Task: estimate the r²SCAN result for Nb9O21(AsO4) (C2).
Answer: magnetic moment 0.00 μB per atom

Q: What does an optimally tuned hybrid (PBE-based, with a spin-orbit correction) give for defect chalcopyrite cadmium gallium sulfide?
A: The calculated excess of the least direct gap over the band gap, by the optimally tuned hybrid is 0.00 eV.

Task: estimate the r²SCAN result for the (10-2) surface of SnPN3 (P21) (remark: may be polar).
Answer: surface energy 1.21 J/m²

Q: What does the Boltzmann equation for a metal (r2SCAN, scaled by Ziman's formula, with PBEsol's spin-orbit correction) give for Ta6W5Ir (Immm)?
A: The phonon-limited resistivity at 77 K by Ziman's formula in r2SCAN, with any correction for spin-orbit coupling is 1.42 μΩ cm.

Task: estimate the r2SCAN+rVV10 result for the (0001) surface of Sr2PBr (R-3m).
Answer: surface energy 0.49 J/m²

Q: What does Ziman's formula (on r2SCAN's electron-phonon coupling, with PBEsol's spin-orbit correction) give for Ta4N5 (I4/m)?
A: The rise of the phonon-limited resistivity with temperature at 300 K in r2SCAN, with any correction for spin-orbit coupling is 0.360 % per K.

Task: estimate the r2SCAN with the coupling to phonons result for Rh3Zn4 (R-3).
Answer: Sommerfeld coefficient γ in r2SCAN, with any correction for spin-orbit coupling 7.82 mJ/(mol K²)

Q: What does r²SCAN give for Ba2PtAl (Amm2)?
A: The shear modulus is 10 GPa and the Young's modulus is 27 GPa.